First-principles data

Formula; Space group; observed; Theory; Remark; Result
CuPt-ordered As2GaIn; R3m; -; PBEsol; doubtful; "elastic modulus C44 28.34 GPa; Poisson's ratio from the Hill-averaged bulk and shear moduli 0.280; Vickers hardness (empirical model) 4.675 GPa; longitudinal wave velocity of the polycrystalline aggregate 4.353 km s⁻¹; transverse elastic wave velocity in the polycrystal 2.407 km s⁻¹; Debye temperature Θ_D from the average sound velocity 269.6 K"
ZrRuNiSi2; I-4m2; -; PET-OMat-S (machine-learned potential); -; "elastic modulus C44 78.02 GPa; Poisson's ratio from the Hill-averaged bulk and shear moduli 0.301; longitudinal wave velocity of the polycrystalline aggregate 6.364 km s⁻¹; transverse elastic wave velocity in the polycrystal 3.394 km s⁻¹; Debye temperature Θ_D from the average sound velocity 460.7 K"
GaO3Sc; R32; -; SevenNet-l3i5 (machine-learned potential); -; elastic modulus C44 66.64 GPa
MoN2Zr; P4/mmm; -; PET-OMat-S (machine-learned potential); -; "elastic modulus C44 45.83 GPa; Poisson's ratio from the Hill-averaged bulk and shear moduli 0.350; longitudinal wave velocity of the polycrystalline aggregate 6.992 km s⁻¹; transverse elastic wave velocity in the polycrystal 3.358 km s⁻¹; Debye temperature Θ_D from the average sound velocity 503.7 K"
HfN3Zr2; P-3m1; -; PET-OMat-S (machine-learned potential); -; "elastic modulus C44 161.9 GPa; Poisson's ratio from the Hill-averaged bulk and shear moduli 0.268; longitudinal wave velocity of the polycrystalline aggregate 6.685 km s⁻¹; transverse elastic wave velocity in the polycrystal 3.762 km s⁻¹; Debye temperature Θ_D from the average sound velocity 544.6 K"
As2GaIn2P; P3m1; -; PBE; -; "elastic modulus C44 26.67 GPa; Poisson's ratio from the Hill-averaged bulk and shear moduli 0.269; Vickers hardness (empirical model) 4.498 GPa; longitudinal wave velocity of the polycrystalline aggregate 4.345 km s⁻¹; transverse elastic wave velocity in the polycrystal 2.442 km s⁻¹; Debye temperature Θ_D from the average sound velocity 271.0 K"
CrN3Nb2; P-6m2; -; PET-OMat-S (machine-learned potential); -; "elastic modulus C44 111.8 GPa; Poisson's ratio from the Hill-averaged bulk and shear moduli 0.257; longitudinal wave velocity of the polycrystalline aggregate 7.986 km s⁻¹; transverse elastic wave velocity in the polycrystal 4.566 km s⁻¹; Debye temperature Θ_D from the average sound velocity 695.0 K"
Ag3As; P63/mmc; -; PET-OMAD-S (machine-learned potential); -; "elastic modulus C44 9.47 GPa; Poisson's ratio from the Hill-averaged bulk and shear moduli 0.434; longitudinal wave velocity of the polycrystalline aggregate 3.425 km s⁻¹; transverse elastic wave velocity in the polycrystal 1.169 km s⁻¹; Debye temperature Θ_D from the average sound velocity 150.5 K"
Mg5S3Se2; R3m; -; PET-OMat-S (machine-learned potential); -; elastic modulus C44 14.41 GPa
Ru; Fm-3m; "Ru (P63/mmc): longitudinal speed of sound = 6530 m/s, transverse speed of sound = 3668 m/s (polycrystal, 293 K), Debye temperature = 600 K (0 K); Ru (hcp, P63/mmc): Poisson's ratio = 0.25"; r²SCAN; -; "elastic modulus C44 256.4 GPa; Poisson's ratio from the Hill-averaged bulk and shear moduli 0.256; longitudinal wave velocity of the polycrystalline aggregate 6.904 km s⁻¹; transverse elastic wave velocity in the polycrystal 3.953 km s⁻¹; Debye temperature Θ_D from the average sound velocity 548.3 K"
Mg8S4Te3Se; P3m1; -; PET-OMat-S (machine-learned potential); -; elastic modulus C44 13.91 GPa
CdCl3Mg2P; P4/mmm; -; PBE; -; elastic modulus C44 28.21 GPa